compound; space group; system; method; remark; result
SrMg5Sn2O; Cm; -; DFT (r2SCAN); -; "density of states within about 0.4 eV of the Fermi energy 0.259 states/eV per atom; highest zone-center phonon frequency of the computed cell 329.5 cm^-1; ΔH_mix relative to Sr6Sn2O (P-3m1) and Mg6Sn2O (P-3m1) 59.96 meV/atom"
Zr3SiO8; I-42m; N substituting for O (4-fold site), 1 in 32; hybrid DFT (HSE06); -; "calculated widest band gap in the vicinity of the Fermi level 2.566 eV; calculated gap between the highest occupied and lowest unoccupied levels 2.154 eV; total magnetic moment per cell 1 μB; maximum local spin moment 0.579 μB"
InCoIrHf; Imm2, No. 44; -; HISS; -; cell volume per atom 16.4 Å³ per atom
BeSrSbH; P3m1, No. 156; neutral native Be interstitial (Be_{i}), cell size N_atoms = 72; DFT (r2SCAN); doubtful: the moment doesn't fit the electron count, so bands are partly filled on this k-mesh; "calculated widest band gap in the vicinity of the Fermi level 1.393 eV; calculated gap between the highest occupied and lowest unoccupied levels 0.000 eV"